Computed values

Crystal, Symmetry, Functional, Magneto-crystalline anisotropy energy density K_MCA [MJ/m³], Magnetic anisotropy energy (MAE) [meV per magnetic atom], μ₀H_K [T], Hardness parameter κ, Theoretical (BH)_max [kJ/m³], μ₀M_spin [T]
rhombohedral PdRh2Fe, R-3m, r2SCAN + spin-orbit coupling, 0.80, 0.28, 2.3, 1.15, 152, 0.87